| crystal | theory | remark | log10 of the high-pressure rate constant in s⁻¹ (200 °C) | log10 of the high-pressure rate constant in s⁻¹ (300 °C) | log10 of the high-pressure rate constant in s⁻¹ (400 °C) |
|---|---|---|---|---|---|
| gas-phase reaction PH2(OMe) → PH3 + HCHO | transition-state theory on ωB97M(2)//PBE0-D3(BJ) | not checked against measurements | -22.5 | -16.3 | -11.9 |
| gas-phase reaction Si(vinyl)(NMe2)3 → SiH(NMe2)3 + C2H2 | transition-state theory on ωB97M-V//PBE0-D3(BJ) | not checked against measurements | -27.0 | -19.9 | -14.9 |
| gas-phase reaction SiH3(NMe2) → SiH(NMe2) + H2 | transition-state theory on CCSD(T)//PBE0-D3(BJ) | not checked against measurements | -15.0 | -10.0 | -6.5 |
| gas-phase reaction BiH2(iPr) → BiH3 + propene | transition-state theory on r2SCAN-D4//ωB97M-V | not checked against measurements | -7.5 | -3.8 | -1.2 |
| gas-phase reaction AsH2Me → AsH + CH4 | transition-state theory on ωB97M-V//PBE0-D3(BJ) | not checked against measurements; the products need a change of spin | -9.0 | -5.1 | -2.3 |
| gas-phase reaction Zr(iBu)Cl3 → ZrHCl3 + Me2C=CH2 | transition-state theory on ωB97M(2)//PBE0-D3(BJ) | not checked against measurements; the saddle lies below the separated products | 1.7 | 3.7 | 5.1 |
| gas-phase reaction SiF3(OtBu) → SiF3(OH) + Me2C=CH2 | transition-state theory on CCSD(T)//PBE0-D3(BJ) | not checked against measurements | -9.7 | -5.5 | -2.5 |
| gas-phase reaction GaCl2(NHtBu) → GaCl2(NH2) + Me2C=CH2 | transition-state theory on CCSD(T)//PBE0-D3(BJ) | not checked against measurements | -19.4 | -13.6 | -9.5 |
| gas-phase reaction Si(nPr)4 → SiH(nPr)3 + propene | transition-state theory on ωB97M(2)//PBE0-D3(BJ) | not checked against measurements | -25.4 | -18.6 | -13.7 |
| gas-phase reaction P(iPr)3 → PH(iPr)2 + propene | transition-state theory on ωB97M-V//PBE0-D3(BJ) | not checked against measurements | -20.2 | -14.3 | -10.1 |
| gas-phase reaction Sn(NHMe)4 → SnH(NHMe)3 + HN=CH2 | transition-state theory on CCSD(T)//PBE0-D3(BJ) | not checked against measurements | -13.1 | -8.5 | -5.2 |
| the gas-phase reaction GaMe2(iBu) → GaHMe2 + Me2C=CH2 | transition-state theory on CCSD(T)//PBE0-D3(BJ) | not checked against measurements | -2.2 | 0.4 | 2.3 |